[r²SCAN on r²SCAN+rVV10 geometries] adsorbate-free CoSi2(111) cut to expose an intact Si-Co-Si sandwich layer, C atom (in C6H18N3Sn; bonded to 3 H and N; one of 6 alike) of reacted Sn(NMe2)4 (split into C6H18N3Sn (on Co and Si) and C2H6N (on Si)), surface coverage 0.91 nm⁻² (remark: other products may be lower): ground-state q_Bader(C) = 0.29 e, Bader charge of C with the core hole (hole charge included) = -0.81 e, number of electrons gained by the adsorbate on core-hole formation from Bader analysis, which overestimates the charge transfer = 0.54, range of initial-state C 1s core-level shifts among like atoms (max − min) = 0.27 eV
[HSE06] sapphire (Al2O3), Y substitutional on Al, charge +1, spin 1/2, about C1 symmetry, nucleus: Al with 5 O at 1.79 to 2.00 Å, 2.34 Å from the atom with the most spin (remark: the isotropic part lacks core polarization): isotropic hyperfine parameter a for ²⁷Al = -16.4 MHz, ²⁷Al anisotropic hyperfine constant b (A∥ = a + 2b) = 0.34 MHz
[r²SCAN+rVV10] hydrogenated amorphous silicon carbide (a-SiC:H, 42 at.% H, Si40C44H60 cell), reaction Si-Si + H2 → Si-H + H-Si of one molecule with one Si-Si bond, cleaving one typical 2.41 Å bond, attacked Si center with 3 C and 1 Si ligands, leaving Si with 3 C and 1 Si, angles to the bond at the leaving atom 100°, 104° and 118° (remark: this method missed its lab check on reaction energies; the glass is a bond-switching model): ΔrG at 25 °C and gas partial pressures of 1 bar each = 0.78 eV, ΔrG at 400 °C and gas partial pressures of 1 bar each = 1.31 eV, ΔrG at 900 °C and gas partial pressures of 1 bar each = 2.02 eV
[harmonic transition-state theory on RPBE//rev-vdW-DF2] the reaction Ir(cyclo[C(CHCH3)CHCHCHCH])(chd)* → Ir(chd)* + cyclo[C(CHCH3)CHCHCHCH]* on Ir(111), chd: 1,3-cyclohexadiene: log10 k_fwd (s⁻¹) at 200 °C = 11.2, log10 k_fwd (s⁻¹) at 300 °C = 11.7, log10 k_fwd (s⁻¹) at 400 °C = 12.1, log10 of the site-normalized backward rate constant in s⁻¹ at unit coverages, 300 °C = 0.1